Computed values

Within HSE, the (100) surface plane of Ac4CoCl5 (Immm, No. 71) (film thickness 4.0 Å) is found to have a calculated smallest direct gap of 0.381 eV.
MnFeAu8Zn6 (I4/mmm, No. 139) was studied in r²SCAN, where its volume equals 15.7 Å³/atom.